bismuth monotelluride in No. 166 / DFT-LDA / electronic density of states near the Fermi level (within about 0.2 eV) 0.635 states/eV per atom
MoW₃O₁₂ in No. 25, -1.6% biaxial strain in the (001) plane / DFT (PBEsol) / maximum distance from W to its first-shell neighbors 1.877 Å / out-of-plane strain normal to (001) 1.830 %
GaIn₂AlO₆ in No. 146 / HSE06@PBE / computed minimum direct energy gap 3.787 eV
CdCa₅O₆ in No. 8, -0.75% uniaxial strain along [100] / DFT (PBE) / hole effective mass (harmonic mean over directions) 2.069 m₀